With HSE06+D3, we obtain for cubic C1 Se1 (P2$_{1}$3) (remark: doubtful: two programs disagree under rev-vdW-DF2) a cell parameter a of 6.644 Å.
Calculations on monoclinic B4 Co1 Fe2 Ni1 (Pm) (Pm ordering) with r2SCAN yield a cell parameter a of 2.889 Å, a lattice parameter b of 5.945 Å, a cell length c of 3.925 Å, a density of 7.219 g/cm^3 and an average nearest-neighbour interatomic distance of 1.956 Å.